First-principles data

When niobium gallium oxide glass (Ga/(Nb+Ga) = 0.45) is calculated with r2SCAN with HSE06's shift (remark: a learned potential made the glass), the calculated band gap energy by the Tauc method is 4.444 eV and the real part of the refractive index at 633 nm is 1.973.